{"formula": "ZnAlSbTe", "sg": "R3m, #160", "case": "+1% uniaxial strain along [1-100]", "xc": "PET-OMat-S (machine-learned potential)", "mean atomic volume [Å^3/atom]": 30}
{"formula": "NiAgCu₃Al₂", "sg": "Cm, #8", "xc": "r2SCAN", "mean atomic volume [Å^3/atom]": 13}